According to DFT (PBEsol), BeHgSiSe4 [I-4] (remark: without LO-TO splitting) has a highest optical phonon frequency at Γ of 489 cm^-1.